With HSE06-D3(BJ)//r2SCAN+rVV10, we obtain for the reaction O-H* + O-In(OH)2* → (O)2In(OH)* + H2O (condensation; following O-H* + InMe3 → O-InMe2* + CH4 and then O-InMe2* + H2O → O-InMe(OH)* + CH4 and then O-InMe(OH)* + H2O → O-In(OH)2* + CH4; the grafted In is bonded to one O and two OH of the surface) on hydroxylated α-Al2O3(0001), with 15.3 bridging OH per nm² (A_cell = 1.37 nm²) a theoretical pre-reaction bandgap of the thin slab with surface states included of 5.42 eV, a highest occupied level of the slab relative to the vacuum level before the reaction of -6.57 eV, a slab LUMO energy relative to vacuum before the reaction step of -1.16 eV, a theoretical thin-slab band gap including surface states at the transition state of 5.14 eV, a theoretical gap between the highest occupied and lowest unoccupied levels of the reacted thin slab (surface states included, any gaseous product removed) of 4.83 eV and a vacuum-aligned highest occupied eigenvalue of the slab in the final state without any gas-phase product of -6.47 eV.

Calculations on copper substituted on an Si site at the coincidence interface of Pnma NiSi(010) with Ta-terminated TaN(0001) in the WC structure (most open Si site substituted (one solute per 1.42 nm²), 5:19 commensurate cells, misorientation 7.4°, TaN strains 3.5% and -3%) with r²SCAN (remark: not checked against measurements; an idealized interface, with no sites tried inside the TaN) yield a solute segregation energy, referenced to a substitutional site in bulk NiSi (negative values favour segregation) of -0.86 eV.

Calculations on an N atom (in C12H30MoN4; bonded to 2 C and Mo) of reacted Mo(NtBu)2(NMe2)2 (split into C10H24MoN3 (on W) and C2H6N (on W)) on bare W(110) (coverage 0.67 per nm²) with PBEsol ΔSCF on r2SCAN+rVV10 geometries (remark: its lab check passed, but had no case like this; other products may be lower) yield a N 1s binding energy (referenced to the Fermi level, calibrated to one measured line) of 397.99 eV.

Calculations on an O atom (bonded to 3 Ga; 3.15 Å from the defect) (the lower in coupling of 2 such) at an O vacancy holding two H (charge +2; as one H on metal and a hydroxyl; the missing O was bonded to 3 Ga; nearest metals Ga at 1.7 Å, Ga at 2.1 Å, Ga at 2.9 Å, Ga at 3.3 Å and Ga at 3.4 Å) in amorphous Ga2O3 with HSE06 on r2SCAN geometries (remark: such values missed their lab check; a learned potential made the glass) yield a ¹⁷O quadrupole coupling constant (C_Q) of 4.80 MHz.